At the PET-OMat-S (machine-learned potential) level, AgRhS₂ in R3̄m shows an elastic stiffness coefficient c44 of 9.10 GPa and a Voigt-Reuss-Hill Poisson ratio ν_VRH of 0.376.
According to PBEsol, Bi₂GeO₅ in Cmc2₁ (remark: without LO-TO splitting) has an ω_max(Γ) of 799 1/cm.
According to HSE06+D3(BJ), LiSeO3F in C2/m has a volume per atom of 13.6 Å³/atom.
According to mTASK, Nb₂Se₆Sn in P3̄m1 has a density of electronic states g(E) within roughly 0.2 eV on either side of the Fermi level of 0.464 states/eV per atom.
According to HSE06, CaNiP₂Pd in I4̄m2 (+3.6% strain along [001], no Poisson relaxation) has a computed electronic band gap of 0.00 eV.
According to r2SCAN+D3(BJ), AuPS₂ in Pm ((100) plane strained biaxially by +2%, remaining dimensions unchanged) has a computed minimum vertical band gap of 0.904 eV.
At the optB86b-vdW level, Cu₅S₂SeTe₂ in R3m (remark: doubtful: it includes the strain energy of another functional's geometry) shows a formation energy of -0.11 eV atom⁻¹.
According to LDA, AgAlLiSc in F4̄3m has a Hill shear modulus of 58.27 GPa, a VRH-averaged elastic modulus E of 143.9 GPa, an elastic stiffness coefficient c11 of 133.5 GPa, an elastic stiffness coefficient c12 of 68.78 GPa, an elastic stiffness coefficient c44 of 86.36 GPa and a Voigt-Reuss-Hill Poisson ratio ν_VRH of 0.235.
At the rVV10 level, BiGaSe in P2₁/m (remark: without LO-TO splitting) shows an ω_max(Γ) of 232 1/cm.
According to HSE06, ZrCu2Ni2Ga in Imm2 has a density of electronic states g(E) within roughly 0.4 eV on either side of the Fermi level of 0.436 states/eV per atom and a maximum phonon frequency at Γ (simulation cell) of 358.4 1/cm.
According to rev-vdW-DF2, CuMgPdZr in F4̄3m has a density of electronic states g(E) within roughly 0.2 eV on either side of the Fermi level of 0.803 states/eV per atom and a mean magnitude of the group velocity on the Fermi surface of 3.916 10⁵ m/s.
At the HSE06+D3 level, Cl₂PtS₂ in C2/m (+0.8% uniaxial strain parallel to [010]) shows a computed electronic band gap of 1.31 eV.
According to r2SCAN+rVV10, RuMnTe4 in P2/m has a formation energy of -0.28 eV atom⁻¹.
At the PET-OMat-S (machine-learned potential) level, O₂PdRh in R3̄m (-2% uniaxial strain parallel to [112̄0]) shows an elastic strain energy of 2.018 meV atom⁻¹ and an axial stress under uniaxial loading (tensile positive) of -2.613 GPa.
At the LDA level, HfNb₅S₁₂TaZr in P1 (remark: doubtful: it includes the strain energy of another functional's geometry) shows a mixing energy relative to Zr₂TaNb₅S₁₂ and Hf₂TaNb₅S₁₂ in the P1 structure of 0.221 meV atom⁻¹.
According to HSE12s, LaNiRuGe2 in I-4m2 has a density of electronic states g(E) within roughly 0.2 eV on either side of the Fermi level of 0.294 states/eV per atom, a Hill shear modulus of 79.07 GPa, a VRH-averaged elastic modulus E of 195.6 GPa, an elastic stiffness coefficient c11 of 236.1 GPa, an elastic stiffness coefficient c12 of 84.18 GPa and an elastic stiffness coefficient c13 of 83.96 GPa.